DFT results

We ran transition-state theory on rev-vdW-DF2//r2SCAN+rVV10 (no better than guessing on published processes) on the initial uptake of tricarbonyl(trimethylenemethane)ruthenium after the inhibitor N,N-dimethylaniline (100 Pa; a layer with a one-molecule gap in each cell wherever it stays) on pristine Ru(0001) against a methylated amorphous SiO2 model of SiOCH bearing 2.8 Si-CH3 and 1.4 OH groups per nm² (precursor at 10 Pa) (remark: this method missed its lab check on sticking probabilities; first steps on ideal surfaces, not a film's selectivity; one patch of a glass that a learned potential made; the slab may have a lower form; this approach missed its lab check on selectivity; uptake on Ru(0001) may be too high; uptake on SiOCH may be too low) and found that its log10 of the uptake rate on Ru(0001) over that on SiOCH (150 °C) is 11.3.